DFT results

Calculations on C10H4Bi2S2 [P21/c] (+2% biaxial strain in the (001) plane, other dimensions held) with r2SCAN+D3(BJ) yield an average nearest-neighbor distance of 1.385 Å, a minimum first-shell coordination distance d_min of S of 1.708 Å and a longest S–X distance (X = first-shell neighbor) of 1.744 Å.

Calculations on Tl2SCl4Br2 [I4/mmm] (on the lattice of Cs2SCl4Br2) with HSE yield an average nearest-neighbor distance of 2.670 Å and a mean Tl-site bond distance (CN = 12) of 3.763 Å.